Calculated properties

I/Cu(111) at a coverage of 4.6 atoms/nm², recoil ejection of CuI from the surface, CuI incl. shared ligands, outward surface-normal recoil of 6.109 eV (one trajectory), 9 Cu-Cu and 2 I-Cu surface bonds, Cu 2.22 Å below the top atom, 0.66 nm² cell, 0 K
functional: r2SCAN molecular dynamics
magnetic moment within the CuI's atomic spheres (at 22.85 fs): 0.00 μB
magnetic moment within the CuI's atomic spheres (at 46 fs): 0.00 μB
magnetic moment within the CuI's atomic spheres (at 65.97 fs): 0.00 μB
magnetic moment within the CuI's atomic spheres (at 91.13 fs): 0.00 μB
magnetic moment within the CuI's atomic spheres (at 124.14 fs): 0.00 μB
magnetic moment within the CuI's atomic spheres (at 150.96 fs): 0.00 μB